Formula  Space group  Method  Result
C14H13AgN2O10  P-1  HSE06  calculated least direct gap 3.56 eV; calculated band gap with spin-orbit coupling 3.53 eV
NiMnI4  R-3m, rhombohedral  r2SCAN+U+rVV10 shifted to the HSE06 gap  refractive index at 589 nm (across c) 2.46; refractive index at 589 nm (along c) 2.35